Simulation summary

Formula	Symmetry	System	Functional	Remark	Result
rhombohedral Zr2OsCo3	R-3m	-	PBEsol	-	average DOS within approximately ±0.2 eV of the Fermi level 1.180 states/eV per atom; spin polarization ratio near the Fermi energy -7.64 %; max. atomic spin moment ms 0.348 μ_B
trigonal AgAuCu2Sn4	P3m1	-	LDA	doubtful: it includes the strain energy of another functional's geometry	enthalpy of formation -0.06 eV per atom
zinc-blende SiGe	F-43m	-	PBEsol	-	isotropic shear modulus μ (Hill approximation) 55.35 GPa; modulus of elasticity (Hill average) 135.3 GPa; energy relative to the P3m1 phase 3.80 meV/atom; Poisson's ratio νH in the Hill approximation 0.222; Vickers hardness predicted by an empirical model 8.357 GPa
rhombohedral CdZnO2	R3m	[0001] axis strained uniaxially by +2%	PBE	without LO-TO splitting	highest-frequency Γ mode without LO–TO splitting 507 1/cm